DFT results

According to HSE06, ordered Mg0.5Hg0.5S (R-3m) ((0001) biaxial strain, ε = +1%) has a calculated E_gap of 2.6 eV.

At the r2SCAN+SOC level, francium yttrium telluride (FrYTe2) (P63/mmc) shows a calculated E_gap of 1.4 eV.